Crystal	Space group	Method	Remark	Formation energy from the elements [eV atom⁻¹]
niobium vanadium silicide NbV2Si	Ama2	AM05	doubtful: it includes the strain energy of another functional's geometry	-0.45